Relaxed structures from a DFT study of these cases:
- C on O's site with added H near the interface of amorphous SiO2 on amorphous InGaZnO4
- C on O's site near the interface of amorphous SiO2 on amorphous InGaZnO4

They can include metastable forms and reference structures, such as a clean host or a free molecule. Learned potentials proposed many of the starting structures, and made any amorphous part.

A periodic cell (CGa20HIn20O149Si35Zn20, charge +4, net moment 1 μB), relaxed in r2SCAN:
246
Lattice="11 0 0 0 11 0 0 0 26.3236" pbc="T T T"
Si 9.297 10.114 0.132
O 7.625 10.064 0.218
O 4.578 10.286 0.343
O 6.678 1.896 0.431
Zn 0.483 5.739 0.499
O 1.593 7.413 0.543
O 9.838 0.576 0.636
Zn 8.682 2.168 0.671
O 1.958 2.406 0.72
O 4.57 3.704 0.666
O 1.815 10.328 0.714
Ga 6.21 0.173 0.756
In 5.411 5.79 0.935
O 9.587 5.947 1.042
O 6.756 7.421 1.142
O 10 9.024 1.121
In 0.77 0.904 1.611
Ga 0.91 8.73 1.847
Zn 2.894 3.666 1.955
In 8.724 7.528 1.964
O 9.012 3.223 2.226
O 1.051 4.755 2.178
Zn 4.469 9.66 2.507
O 6.102 10.931 2.541
O 4.37 5.613 2.701
O 2.593 8.66 2.794
Ga 10.617 3.746 2.879
O 10.871 7.553 3.102
O 0.579 10.352 3.115
O 6.076 2.994 3.198
O 3.505 0.176 3.339
O 0.454 2.139 3.291
Zn 3.615 7.194 3.572
Zn 7.897 2.619 3.651
O 3.396 3.095 3.712
O 8.174 8.562 3.738
Ga 5.453 4.598 3.811
Zn 0.791 5.982 3.773
Zn 7.418 10.349 3.852
In 5.068 1.359 3.965
O 7.004 5.725 4.032
O 5.036 8.485 4.052
Ga 2.208 10.117 4.061
O 8.588 0.863 4.291
O 10.283 4.678 4.515
Zn 6.626 7.542 4.585
In 10.662 0.721 4.661
O 2.373 6.328 4.832
In 9.972 8.252 4.876
Ga 2.612 2.321 5.132
O 6.206 0.043 5.308
O 1.763 0.728 5.412
O 7.336 3.185 5.631
O 4.835 4.84 5.558
In 8.227 5.155 5.614
O 2.637 9.177 5.623
Zn 4.991 9.495 5.8
O 10.744 9.911 5.76
O 4.321 2.05 5.983
Ga 3.075 5.086 6.026
Zn 10.845 3.711 6.178
O 0.237 7.099 6.216
O 8.658 7.238 6.245
O 1.897 3.653 6.34
In 7.876 1.192 6.38
O 10.121 1.899 6.351
Ga 1.958 7.668 6.445
O 6.099 7.958 6.617
Ga 5.651 3.552 6.721
In 2.057 10.582 7.21
O 9.527 4.785 7.303
O 3.125 6.435 7.325
O 8.235 10.224 7.365
O 6.742 4.984 7.549
Zn 10.079 10.2 7.516
O 4.258 10.273 7.491
Ga 4.559 1.085 7.646
Zn 5.193 6.542 7.61
Ga 10.104 6.61 7.601
Ga 7.584 8.467 7.63
O 6.213 1.887 7.685
O 4.162 3.999 7.996
O 1.7 8.668 8.187
O 2.819 1.37 8.311
Zn 10.466 1.793 8.323
Ga 2.493 3.189 8.403
O 0.425 0.082 8.461
O 8.547 2.188 8.518
Ga 8.091 4.037 8.539
O 0.667 3.257 8.832
O 8.887 7.533 8.78
O 0.482 6.167 8.877
O 4.483 7.657 9.219
O 6.792 9.063 9.338
In 2.396 7.003 9.384
Ga 6.818 1.619 9.517
In 4.757 9.699 9.538
O 5.096 0.776 9.723
Ga 10.953 4.655 9.765
O 6.721 3.477 9.909
Zn 4.908 4.188 9.871
Zn 0.949 9.646 9.93
O 9.088 4.81 9.982
O 3.166 3.205 10.287
Ga 8.375 6.542 10.31
In 8.261 9.892 10.47
O 2.852 10.151 10.638
In 3.045 1.204 10.723
O 3.8 5.747 10.726
O 10.248 10.355 10.68
O 6.676 6.144 10.759
Ga 5.149 7.038 10.877
O 7.744 0.892 10.967
O 1.469 7.992 11.109
O 0.826 4.91 11.388
O 9.691 2.618 11.618
Ga 10.441 0.894 11.699
Zn 2.71 4.452 11.674
O 9.301 7.144 11.721
In 7.737 3.216 11.783
O 1.179 1.487 11.853
O 4.808 8.595 11.864
O 5.831 2.67 12.248
In 0.286 6.824 12.415
O 7.52 9.526 12.394
Zn 0.007 3.612 12.629
In 2.755 8.947 12.589
O 3.625 1.266 12.804
Zn 7.883 0.412 13.102
Zn 8.524 8.107 13.229
Si 5.121 1.69 13.307
Ga 5.783 9.418 13.286
O 9.853 10.982 13.299
O 7.737 4.858 13.398
O 5.965 0.294 13.505
O 2.341 6.949 13.483
O 3.135 4.419 13.598
O 10.416 8.315 13.715
O 10.825 5.237 13.754
O 1.3 10.157 13.75
In 1.812 1.246 13.933
H 3.751 3.745 14.012
O 10.973 2.357 14.119
O 4.86 6.338 14.138
Si 10.727 9.837 14.12
O 8.197 2.073 14.259
C 7.62 5.673 14.327
Si 3.285 5.943 14.307
O 4.086 9.407 14.319
O 6.745 8.174 14.355
O 4.925 2.549 14.667
Si 6.19 6.774 14.947
Si 9.648 2.335 15.029
O 8.684 6.171 14.965
Si 10.082 5.241 15.161
In 6.674 3.174 15.546
O 9.425 3.841 15.604
O 10.244 9.951 15.665
O 2.211 1.913 15.789
O 3.029 5.729 15.862
Si 4.04 9.701 15.944
O 9.815 1.41 16.318
O 10.984 5.798 16.325
O 5.353 10.588 16.274
O 2.709 10.459 16.428
O 6.148 6.731 16.558
O 7.854 10.797 16.644
Si 9.475 10.883 16.739
O 4.175 8.344 16.797
Si 2.413 0.951 17.052
O 4.294 3.801 17.185
Si 6.434 0.184 17.294
O 6.165 1.855 17.309
Si 3.333 5.117 17.331
Si 5.126 7.384 17.689
Si 0.371 5.454 17.856
O 3.688 1.368 17.991
O 1.876 4.828 17.952
O 1.168 0.943 18.056
Si 4.788 2.518 18.05
O 4.198 6.169 18.208
O 9.974 10.572 18.229
O 10.357 4.406 18.535
O 0.288 6.912 18.524
O 6.3 10.723 18.82
O 5.894 8.144 18.901
Si 10.944 0.605 19.043
O 10.026 1.905 19.332
O 5.243 2.992 19.506
O 2.423 7.939 19.688
Si 10.239 3.421 19.824
Si 5.792 9.534 19.807
Si 0.952 7.306 19.927
O 4.229 9.731 20.148
O 0.495 10.977 20.407
O 3.075 4.11 20.469
O 0.607 3.424 20.681
O 8.99 3.919 20.737
O 0.047 8.395 20.684
Si 4.629 3.811 20.766
O 1.116 5.964 20.795
O 5.357 5.247 20.948
Si 3.262 8.664 20.872
Si 1.677 4.508 21.173
O 6.554 9.617 21.225
Si 0.641 9.725 21.407
O 4.089 7.538 21.699
O 2.197 9.455 21.799
O 4.795 2.925 22.095
Si 5.053 6.317 22.131
Si 8.714 3.878 22.327
O 6.485 6.928 22.528
O 7.379 3.039 22.652
O 10.809 9.972 22.746
Si 6.663 10.291 22.732
O 5.973 0.754 22.796
O 1.884 4.548 22.768
O 8.94 8.045 22.898
Si 5.968 2.34 23.042
O 10.045 3.291 23.031
O 8.563 5.375 22.994
O 8.251 10.574 22.951
Si 7.916 6.849 23.243
O 4.352 5.476 23.358
Si 9.405 9.54 23.375
Si 2.902 4.976 23.931
O 6.067 9.37 23.912
O 5.593 2.716 24.579
Si 10.513 3.349 24.579
O 2.362 6.28 24.748
O 0.688 2.252 24.789
O 2.938 3.64 24.872
O 7.682 6.889 24.863
O 9.647 9.634 24.971
O 2.857 9.03 25.102
O 2.946 0.858 25.179
O 10.864 4.845 25.154
Si 2.187 2.305 25.422
O 9.107 3.087 25.393
In 6.288 8.371 25.644
In 8.684 5.197 25.698
Si 2.786 7.513 25.717
Si 3.043 10.416 25.953
Si 5.831 3.171 26.109
O 6.773 4.518 26.223
O 4.357 7.25 26.168

A periodic cell (CGa20HIn20O149Si35Zn20, charge +2, net moment 1 μB), relaxed in r2SCAN:
246
Lattice="11 0 0 0 11 0 0 0 26.3236" pbc="T T T"
Si 9.255 10.128 0.099
O 7.56 10.007 0.202
O 4.603 10.319 0.318
O 6.703 1.937 0.431
O 9.713 0.578 0.504
O 1.538 7.492 0.528
O 4.613 3.763 0.597
Zn 0.447 5.809 0.595
Zn 8.803 2.187 0.693
Ga 6.243 0.209 0.758
O 2.047 2.587 0.762
O 1.901 10.457 0.811
In 5.404 5.814 0.891
O 9.553 6.002 1.086
O 6.739 7.416 1.138
O 9.971 9.05 1.12
Zn 2.976 3.981 1.945
Ga 0.824 8.859 1.855
In 8.698 7.583 2.025
In 1.748 1.099 2.19
O 9.099 3.212 2.291
O 1.04 4.843 2.284
Zn 4.461 9.585 2.456
O 6.043 10.959 2.538
O 4.3 5.527 2.663
O 2.477 8.584 2.836
Ga 10.667 3.755 3.003
O 3.393 0.063 3.247
O 6.041 3.035 3.201
O 10.782 7.628 3.163
O 0.607 10.449 3.161
O 3.19 2.68 3.386
O 0.584 2.252 3.635
Zn 7.863 2.621 3.618
Zn 3.541 7.129 3.593
Ga 5.55 4.682 3.8
O 8.116 8.645 3.784
In 4.953 1.38 3.882
Zn 0.702 6.079 3.917
Zn 7.321 10.415 3.942
O 7.042 5.791 4.014
O 4.983 8.421 3.975
Ga 2.152 9.978 4.153
O 8.534 0.907 4.32
O 10.234 4.72 4.609
Zn 6.61 7.588 4.629
In 10.606 0.689 4.746
O 2.367 6.283 4.907
Ga 2.387 2.367 5.014
In 9.896 8.326 4.952
O 5.988 0.092 5.284
O 1.805 0.661 5.425
O 4.797 4.825 5.486
In 8.272 5.181 5.623
O 7.289 3.264 5.659
O 2.706 9.115 5.678
O 4.21 2.16 5.821
Zn 4.877 9.457 5.768
O 10.858 9.889 5.853
Ga 3.095 5.058 6.179
O 0.2 7.078 6.21
O 1.813 3.671 6.255
Zn 10.789 3.767 6.329
O 8.592 7.225 6.271
In 7.859 1.302 6.42
O 10.07 1.954 6.385
Ga 1.929 7.633 6.466
O 6.069 8.023 6.592
Ga 5.609 3.588 6.7
O 8.273 10.306 6.931
In 1.962 10.576 7.25
Ga 4.476 1.078 7.324
O 3.133 6.481 7.382
O 9.416 4.882 7.469
Ga 7.567 8.691 7.53
O 4.236 10.279 7.496
O 6.065 1.902 7.704
O 6.571 4.99 7.671
Zn 5.268 6.641 7.727
Ga 10.069 6.745 7.669
Zn 10.045 9.952 7.662
O 3.986 4.016 7.889
O 1.639 8.666 8.192
O 2.843 1.337 8.259
Zn 10.338 1.745 8.367
Ga 2.406 3.11 8.419
O 0.334 0.092 8.512
O 8.419 2.233 8.53
O 9.268 8.25 8.542
Ga 7.961 4.109 8.669
O 0.576 3.276 8.76
O 0.413 6.194 8.919
O 4.458 7.73 9.25
O 6.893 9.304 9.208
In 2.37 7.016 9.387
In 4.84 9.761 9.512
Ga 6.782 1.544 9.559
Zn 4.851 4.157 9.736
Ga 10.88 4.659 9.755
O 5.123 0.761 9.981
O 6.631 3.443 10.037
Zn 0.983 9.644 9.954
O 9.027 4.728 10.169
O 3.136 3.155 10.259
O 6.721 6.476 10.425
In 8.527 9.072 10.5
O 3.83 5.695 10.686
O 2.881 10.104 10.652
In 3.134 1.155 10.777
O 10.283 10.168 10.764
Ga 5.098 7.035 10.876
O 7.782 0.909 11.025
O 1.488 7.954 11.129
Ga 8.153 5.929 11.306
O 0.823 4.896 11.36
O 9.861 2.498 11.5
Zn 2.702 4.431 11.62
Ga 10.496 0.753 11.662
O 9.306 7.267 11.656
In 7.845 2.902 11.83
O 1.257 1.312 11.872
O 4.8 8.518 11.931
In 0.314 6.796 12.418
O 7.566 9.309 12.381
Zn 0.053 3.551 12.577
In 2.77 8.947 12.587
O 5.982 2.75 12.728
Zn 7.936 0.208 12.898
O 3.686 1.29 12.883
O 7.697 5.011 12.921
Ga 5.815 9.317 13.295
O 9.902 10.915 13.338
O 6.036 0.169 13.449
Si 5.173 1.56 13.491
O 2.301 6.947 13.493
Zn 8.547 8.017 13.501
O 3.038 4.419 13.585
O 10.745 5.188 13.696
O 10.452 8.237 13.765
O 1.335 10.081 13.832
In 1.832 1.172 13.949
H 3.536 3.704 14.032
O 8.312 2.025 14.104
O 0.054 2.356 14.092
O 4.81 6.311 14.094
Si 10.758 9.77 14.161
C 7.444 5.397 14.275
Si 3.243 5.943 14.302
O 4.108 9.415 14.33
O 6.734 8.104 14.428
O 8.586 6.041 14.84
Si 6.185 6.651 14.893
O 5.018 2.221 14.96
Si 9.704 2.272 14.961
In 6.727 3.362 14.975
Si 9.991 5.185 15.11
O 9.423 3.754 15.58
O 10.246 9.839 15.7
O 2.206 1.896 15.796
O 3.003 5.742 15.855
Si 4.099 9.708 15.949
O 9.911 1.333 16.234
O 10.907 5.766 16.268
O 5.409 10.588 16.282
O 6.112 6.59 16.516
O 2.772 10.46 16.465
O 7.901 10.794 16.647
Si 9.512 10.849 16.729
O 4.231 8.328 16.766
Si 2.481 0.962 17.066
O 4.32 3.841 17.132
Si 6.484 0.246 17.276
O 6.279 1.895 17.317
Si 3.331 5.117 17.317
Si 5.154 7.34 17.648
Si 0.353 5.459 17.792
O 1.856 4.823 17.908
O 3.772 1.415 17.953
Si 4.894 2.558 17.959
O 1.26 0.938 18.111
O 4.17 6.181 18.207
O 10.033 10.584 18.222
O 0.299 6.932 18.441
O 10.348 4.442 18.531
O 5.935 8.117 18.849
O 6.352 10.716 18.793
Si 10.986 0.624 19.039
O 10.068 1.932 19.29
O 5.277 3.057 19.44
O 2.421 7.975 19.613
Si 5.825 9.521 19.746
Si 10.26 3.442 19.808
Si 0.958 7.327 19.847
O 4.255 9.722 20.076
O 0.461 0.007 20.441
O 3.095 4.119 20.46
O 0.054 8.41 20.62
O 0.628 3.448 20.667
Si 4.66 3.826 20.717
O 9.021 3.915 20.742
O 1.135 5.985 20.713
Si 3.269 8.678 20.802
O 5.368 5.27 20.917
Si 1.696 4.542 21.143
O 6.56 9.599 21.183
Si 0.638 9.721 21.389
O 4.074 7.543 21.636
O 2.208 9.466 21.738
O 4.854 2.936 22.043
Si 5.046 6.337 22.094
Si 8.745 3.882 22.334
O 6.473 6.952 22.491
O 7.436 2.998 22.638
O 1.88 4.633 22.739
Si 6.675 10.277 22.688
O 5.993 0.748 22.752
O 8.937 8.018 22.831
O 10.826 9.907 22.753
O 8.268 10.549 22.902
Si 6.004 2.334 23.008
O 8.529 5.377 22.973
O 10.088 3.356 23.06
Si 7.895 6.854 23.217
O 4.349 5.513 23.329
Si 9.399 9.498 23.358
Si 2.892 5.047 23.916
O 6.069 9.363 23.864
O 5.629 2.718 24.543
Si 10.531 3.429 24.622
O 2.368 6.369 24.713
O 0.707 2.341 24.835
O 7.663 6.922 24.833
O 2.938 3.715 24.851
O 9.572 9.527 24.956
O 2.81 9.113 25.121
O 2.962 0.946 25.225
O 10.886 4.93 25.191
O 9.117 3.181 25.415
Si 2.197 2.393 25.47
In 6.28 8.412 25.64
In 8.699 5.274 25.719
Si 2.743 7.585 25.723
Si 3.049 10.488 25.977
Si 5.881 3.199 26.069
O 6.795 4.562 26.169
O 4.313 7.316 26.197

A periodic cell (CGa20HIn20O149Si35Zn20, charge +3), relaxed in r2SCAN:
246
Lattice="11 0 0 0 11 0 0 0 26.3236" pbc="T T T"
Si 9.323 10.088 0.12
O 7.651 10.059 0.182
O 4.671 10.256 0.212
O 6.706 1.885 0.414
Zn 0.47 5.725 0.527
O 1.61 7.391 0.533
O 9.876 0.555 0.608
Zn 8.724 2.157 0.652
O 1.976 2.377 0.701
O 4.58 3.674 0.651
O 1.916 10.293 0.727
Ga 6.242 0.159 0.751
In 5.415 5.783 0.931
O 9.563 5.965 1
O 6.704 7.458 1.135
O 10.016 9.01 1.125
In 0.811 0.835 1.586
In 8.685 7.537 1.918
Ga 1.012 8.67 1.882
Zn 2.945 3.604 1.967
O 9.07 3.203 2.214
O 1.096 4.71 2.167
O 6.161 10.872 2.531
O 4.414 5.544 2.711
Zn 4.628 9.55 2.659
O 2.727 8.59 2.818
Ga 10.692 3.672 2.876
O 10.994 7.483 3.068
O 0.675 10.276 3.113
O 6.131 2.94 3.186
O 0.49 2.05 3.257
O 3.621 0.082 3.38
Zn 7.949 2.535 3.612
O 3.439 2.976 3.711
Zn 3.737 7.129 3.653
O 8.246 8.551 3.706
Ga 5.554 4.566 3.808
Zn 0.897 5.92 3.796
Zn 7.486 10.316 3.868
In 5.125 1.329 4.004
O 7.083 5.671 3.998
Ga 2.293 10.063 4.076
O 5.188 8.365 4.179
O 8.66 0.828 4.29
O 10.409 4.577 4.523
In 10.734 0.677 4.68
Zn 6.844 7.47 4.773
In 10.063 8.199 4.807
O 2.465 6.269 4.875
Ga 2.708 2.287 5.202
O 6.278 0.004 5.315
O 1.831 0.696 5.433
In 8.384 5.01 5.506
O 7.396 3.125 5.617
O 4.914 4.757 5.551
O 2.734 9.151 5.648
O 10.771 9.861 5.738
Zn 5.082 9.452 5.872
O 4.405 2.002 6.044
O 8.748 7.04 6.004
Ga 3.192 5.066 6.104
Zn 10.952 3.654 6.243
O 0.32 7.09 6.191
In 7.944 1.173 6.405
O 10.18 1.855 6.369
O 1.991 3.629 6.38
Ga 2.035 7.647 6.475
Ga 5.738 3.519 6.757
O 6.217 7.952 6.758
In 2.179 10.571 7.239
O 9.597 4.716 7.303
O 3.233 6.44 7.363
O 8.306 10.244 7.363
Ga 10.111 6.566 7.497
Zn 10.16 10.148 7.516
O 6.795 4.924 7.598
O 4.367 10.264 7.561
O 6.325 1.881 7.748
Ga 4.674 1.077 7.758
Zn 5.337 6.51 7.774
Ga 7.551 8.622 7.832
O 4.23 3.994 8.028
O 1.761 8.669 8.184
O 0.506 0.066 8.436
O 2.903 1.36 8.368
Zn 10.538 1.759 8.356
Ga 2.568 3.182 8.446
O 8.644 2.165 8.586
Ga 8.138 3.998 8.598
O 8.897 7.523 8.634
O 0.73 3.258 8.839
O 0.52 6.188 8.813
O 4.5 7.713 9.276
In 2.427 7.015 9.395
O 6.889 9.098 9.532
Ga 6.986 1.556 9.649
Ga 10.989 4.689 9.711
In 4.835 9.726 9.668
O 5.194 0.79 9.777
Zn 5.01 4.162 9.917
Zn 1.014 9.682 9.939
O 6.827 3.422 10.007
O 9.143 4.9 9.955
Ga 8.341 6.571 10.203
O 3.221 3.219 10.323
O 6.606 6.128 10.446
O 3.807 5.756 10.749
O 2.901 10.165 10.695
O 10.341 10.366 10.675
In 3.04 1.223 10.772
In 8.438 9.616 10.812
Ga 5.146 7.04 10.924
O 7.899 0.713 11.04
O 1.462 8.011 11.094
O 0.808 4.978 11.366
O 9.17 7.478 11.538
Ga 10.338 0.96 11.633
O 9.633 2.701 11.568
Zn 2.689 4.48 11.671
O 1.125 1.507 11.806
O 4.822 8.572 11.942
In 7.7 3.356 11.999
O 5.809 2.579 12.234
In 0.182 6.894 12.344
Zn 10.951 3.686 12.582
In 2.727 8.945 12.618
O 7.519 9.462 12.665
O 3.574 1.284 12.852
Zn 7.811 0.442 13.103
O 7.432 5.134 13.159
O 9.817 0.03 13.267
Si 5.078 1.694 13.36
Ga 5.751 9.403 13.418
O 2.203 6.969 13.485
Zn 8.402 7.9 13.487
O 5.904 0.288 13.571
O 3.004 4.434 13.623
O 10.603 5.329 13.668
O 10.329 8.318 13.679
O 1.231 10.15 13.743
In 1.717 1.253 13.89
H 3.635 3.772 14.031
O 8.175 2.189 14.135
O 10.947 2.438 14.063
Si 10.645 9.849 14.072
O 4.697 6.373 14.174
Si 3.137 5.967 14.323
C 7.302 5.465 14.444
O 3.995 9.428 14.353
O 6.599 8.137 14.534
O 4.916 2.608 14.681
Si 9.608 2.391 14.951
O 8.487 6.153 14.951
Si 6.039 6.707 15.029
Si 9.911 5.314 15.118
In 6.642 3.461 15.448
O 9.411 3.862 15.596
O 10.138 9.934 15.617
O 2.149 1.931 15.743
O 2.872 5.78 15.88
Si 3.951 9.734 15.973
O 9.769 1.416 16.204
O 10.863 5.863 16.268
O 5.258 10.635 16.28
O 2.622 10.491 16.466
O 5.961 6.64 16.645
O 7.779 10.851 16.59
Si 9.4 10.915 16.668
O 4.082 8.381 16.827
Si 2.352 1.009 17.031
Si 6.368 0.264 17.246
O 6.125 1.937 17.238
O 4.235 3.884 17.157
Si 3.208 5.144 17.331
Si 4.981 7.391 17.735
Si 0.274 5.488 17.787
O 3.639 1.445 17.947
O 1.745 4.778 17.907
O 1.112 1.037 18.047
Si 4.755 2.583 17.984
O 9.911 10.643 18.165
O 3.994 6.216 18.259
O 10.229 4.494 18.511
O 0.304 6.944 18.471
O 6.256 10.769 18.773
O 5.778 8.172 18.92
Si 10.87 0.668 18.998
O 9.954 1.97 19.302
O 5.223 3.035 19.45
O 2.409 8.046 19.649
Si 10.164 3.49 19.787
Si 5.75 9.595 19.78
Si 0.965 7.348 19.871
O 4.205 9.833 20.182
O 0.403 0.007 20.359
O 3.037 4.064 20.44
O 0.543 3.502 20.623
O 0.025 8.409 20.634
Si 4.605 3.827 20.721
O 8.943 3.978 20.745
O 1.182 6.02 20.751
O 5.279 5.292 20.887
Si 3.233 8.742 20.862
Si 1.655 4.533 21.129
O 6.556 9.659 21.18
Si 0.584 9.755 21.355
O 4.053 7.597 21.677
O 2.142 9.519 21.771
O 4.819 2.956 22.057
Si 5.002 6.351 22.086
Si 8.703 3.894 22.338
O 6.457 6.915 22.48
O 7.39 3.022 22.655
O 1.847 4.549 22.73
O 10.753 9.981 22.696
Si 6.635 10.295 22.705
O 5.945 0.76 22.777
O 8.901 8.041 22.89
Si 5.963 2.347 23.023
O 10.052 3.318 23.017
O 8.524 5.375 23.048
O 8.215 10.573 22.977
Si 7.861 6.861 23.246
O 4.307 5.495 23.305
Si 9.376 9.535 23.369
O 6.027 9.341 23.848
Si 2.87 4.974 23.894
O 5.594 2.719 24.564
Si 10.52 3.35 24.569
O 2.33 6.276 24.712
O 0.692 2.248 24.77
O 2.929 3.634 24.833
O 7.612 6.91 24.86
O 9.677 9.61 24.955
O 2.87 9.009 25.073
O 2.953 0.842 25.153
O 10.871 4.84 25.157
Si 2.195 2.292 25.402
O 9.109 3.083 25.37
In 6.21 8.413 25.634
In 8.676 5.207 25.651
Si 2.781 7.492 25.688
Si 3.101 10.396 25.92
Si 5.847 3.157 26.099
O 4.347 7.205 26.128
O 6.779 4.512 26.217

A periodic cell (CGa20HIn20O149Si35Zn20, net moment 1 μB), relaxed in r2SCAN:
246
Lattice="11 0 0 0 11 0 0 0 26.3236" pbc="T T T"
O 6.878 4.547 0.012
Si 9.319 10.084 0.106
O 4.751 10.297 0.081
O 7.625 9.966 0.168
O 6.721 1.893 0.416
O 9.754 0.556 0.455
O 1.551 7.477 0.528
Zn 8.843 2.159 0.634
O 4.641 3.753 0.587
Zn 0.447 5.787 0.606
Ga 6.29 0.155 0.741
O 2.166 2.504 0.746
O 2.101 10.426 0.827
In 5.406 5.803 0.939
O 9.54 6.037 0.999
O 6.629 7.488 1.171
O 10.003 9.04 1.174
In 8.627 7.583 1.906
Ga 0.939 8.727 1.908
Zn 3.015 3.881 1.992
In 1.921 1.003 2.217
O 9.066 3.245 2.207
O 1.08 4.738 2.206
O 6.085 10.779 2.506
O 4.331 5.406 2.699
Zn 4.655 9.369 2.722
O 2.75 8.456 2.838
Ga 10.714 3.615 2.886
O 10.99 7.481 3.091
O 6.029 2.841 3.178
O 0.76 10.241 3.157
O 0.47 2.014 3.339
O 3.541 10.93 3.34
O 3.165 2.538 3.455
Zn 7.887 2.494 3.502
O 8.181 8.547 3.689
Ga 5.594 4.514 3.796
Zn 3.698 6.995 3.765
O 7.055 5.632 3.924
Zn 0.831 5.915 3.918
Zn 7.441 10.293 3.878
In 5.068 1.203 4.025
O 8.582 0.832 4.249
Ga 2.279 9.834 4.16
O 5.17 8.218 4.288
O 10.403 4.529 4.526
In 10.667 0.615 4.678
In 9.987 8.181 4.793
O 2.452 6.132 4.945
Zn 6.868 7.402 4.9
Ga 2.594 2.206 5.185
O 6.204 10.889 5.3
O 1.776 0.563 5.412
In 8.441 4.938 5.394
O 4.814 4.584 5.462
O 7.325 3.156 5.591
O 2.679 9.008 5.717
O 10.552 9.851 5.78
O 4.29 1.876 5.933
O 8.629 6.955 5.865
Zn 5.078 9.312 5.993
O 0.222 7.007 6.104
O 10.123 1.877 6.318
O 1.915 3.557 6.294
Ga 3.206 4.987 6.29
In 7.946 1.237 6.375
Zn 10.91 3.663 6.365
Ga 1.921 7.527 6.53
Ga 5.686 3.521 6.76
O 6.264 7.953 6.975
O 9.479 4.774 7.311
In 2.058 10.49 7.264
O 3.047 6.388 7.453
Ga 10.028 6.633 7.511
O 8.184 10.537 7.549
O 6.189 1.847 7.639
O 4.288 10.15 7.586
Ga 4.571 0.97 7.684
O 6.64 4.919 7.687
Zn 10.061 9.846 7.666
O 4.055 3.915 7.899
Ga 7.549 8.85 7.936
O 1.612 8.618 8.183
O 2.807 1.267 8.251
Zn 10.4 1.661 8.334
O 9.248 8.131 8.295
O 0.375 0.012 8.441
Ga 2.432 3.053 8.417
Zn 5.731 6.61 8.394
O 8.537 2.215 8.505
Ga 8.006 4.032 8.633
O 0.589 3.26 8.705
O 0.394 6.161 8.771
In 2.327 6.942 9.407
Ga 6.909 1.432 9.461
O 4.388 7.631 9.489
Ga 10.806 4.67 9.648
O 5.108 0.702 9.7
O 6.87 9.085 9.651
In 4.788 9.612 9.764
O 6.672 3.29 9.939
Zn 4.887 4.091 9.852
O 8.975 4.944 9.947
Zn 0.932 9.615 9.944
O 3.16 3.065 10.216
O 6.337 6.149 10.448
O 3.561 5.56 10.61
O 2.849 10.122 10.723
O 10.287 10.31 10.737
In 3.117 1.137 10.867
O 7.726 0.676 10.976
In 8.389 9.511 10.995
O 1.433 8.005 11.07
O 9.791 2.586 11.338
O 0.632 4.96 11.269
Ga 7.978 5.899 11.254
Ga 4.814 6.771 11.306
Ga 10.519 0.913 11.649
Zn 2.456 4.254 11.559
O 9.027 7.366 11.649
O 1.238 1.571 11.845
In 7.775 2.748 11.815
O 4.745 8.535 12.036
O 5.724 2.599 12.343
In 0.221 6.86 12.322
Zn 10.753 3.773 12.587
O 7.62 4.71 12.618
In 2.644 9.003 12.711
O 3.611 1.154 12.947
O 7.551 9.333 12.978
O 9.882 0.079 13.249
O 4.625 5.828 13.183
O 2.225 6.928 13.395
O 5.922 0.165 13.53
Zn 7.889 0.238 13.523
Si 5.096 1.579 13.472
O 2.497 4.212 13.454
O 10.646 8.518 13.505
Ga 5.686 9.278 13.518
O 10.408 5.422 13.596
Zn 8.722 7.911 13.643
O 1.385 10.434 13.782
In 1.817 1.708 13.945
Si 3.107 5.654 13.921
O 8.197 2.114 13.951
In 6.013 4.191 13.966
O 10.864 2.574 14.096
H 5.376 6.962 14.086
Si 10.839 10.008 14.054
O 6.01 7.611 14.513
O 3.967 9.369 14.467
O 5.118 2.489 14.778
Si 9.458 2.543 14.915
Si 9.805 5.479 15.121
C 8.614 6.818 15.211
O 9.12 4.032 15.435
O 3.369 5.693 15.52
O 6.283 5.276 15.627
O 10.274 10.07 15.584
Si 6.916 6.729 15.712
O 2.153 2.041 15.89
O 0.076 5.632 16.117
Si 3.979 9.739 16.069
O 9.645 1.556 16.18
O 5.34 10.598 16.253
O 2.68 10.559 16.541
O 7.848 10.738 16.53
Si 9.448 0.013 16.611
Si 3.544 5.119 17.03
Si 2.447 1.077 17.118
O 4.399 3.771 17.059
O 6.545 7.449 17.108
O 4.118 8.474 17.051
Si 6.456 0.19 17.251
O 6.289 1.794 17.388
Si 0.556 5.465 17.63
O 2.064 4.878 17.662
Si 4.952 2.554 17.934
Si 5.133 7.54 17.897
O 3.764 1.456 18.003
O 4.349 6.142 18.005
O 9.966 10.755 18.11
O 1.224 1.088 18.174
O 0.554 6.957 18.282
O 10.549 4.52 18.491
O 6.345 10.564 18.744
Si 10.907 0.73 19.005
O 10.011 2.046 19.316
O 5.586 8.123 19.35
O 5.345 3.108 19.415
O 2.559 8.106 19.629
Si 1.118 7.36 19.725
Si 10.305 3.561 19.769
Si 5.763 9.642 19.927
O 0.316 0.006 20.381
O 3.099 3.993 20.441
O 4.25 10.003 20.401
O 0.109 8.374 20.486
O 1.315 6.017 20.594
O 0.628 3.499 20.687
Si 4.684 3.857 20.667
O 9.091 4.113 20.719
O 5.228 5.375 20.865
Si 3.272 8.82 20.907
Si 1.751 4.556 21.1
Si 0.553 9.712 21.3
O 6.655 9.785 21.263
O 4.015 7.662 21.781
O 2.1 9.533 21.76
O 4.956 3.024 22.026
Si 4.987 6.407 22.085
Si 8.807 3.953 22.303
O 6.457 6.952 22.437
O 7.531 3.007 22.559
O 1.909 4.687 22.7
O 10.726 9.875 22.655
Si 6.674 10.357 22.798
O 6.009 0.83 22.895
O 8.87 8.034 22.868
Si 6.083 2.429 23.01
O 10.147 3.417 23.029
O 8.514 5.396 23.057
O 8.248 10.591 23.143
Si 7.826 6.873 23.245
O 4.359 5.552 23.342
Si 9.383 9.486 23.414
O 6.001 9.351 23.847
Si 2.907 5.048 23.902
O 5.758 2.894 24.533
Si 10.564 3.428 24.6
O 2.347 6.341 24.724
O 0.733 2.341 24.844
O 2.961 3.692 24.807
O 7.552 6.922 24.855
O 9.71 9.445 24.989
O 2.989 0.916 25.145
O 2.833 9.079 25.09
O 10.901 4.92 25.192
O 9.13 3.161 25.352
Si 2.244 2.363 25.45
In 8.701 5.263 25.641
Si 2.746 7.564 25.712
In 6.161 8.456 25.651
Si 3.152 10.467 25.912
Si 5.943 3.211 26.107
O 4.299 7.264 26.19
